{"formula": "LaYAl2O6", "sg": "Imm2", "case": "-0.8% uniaxial strain along [100]", "xc": "HSE06@PBE", "computed smallest direct gap [eV]": 6.021}
{"formula": "Pt4S3Se7Sn", "sg": "P3m1, No. 156", "case": "biaxial ε∥ = -2.25%, (0001) plane", "xc": "r2SCAN+rVV10", "computed smallest direct gap [eV]": 0.924}
{"formula": "C3H12AlN", "sg": "R3m, No. 160", "case": "at 3 GPa", "xc": "evGW@r2SCAN", "computed smallest direct gap [eV]": 9.474}
{"formula": "Ba3F18GeSn2", "sg": "R32, No. 155", "xc": "r2SCAN+rVV10", "computed smallest direct gap [eV]": 6.391}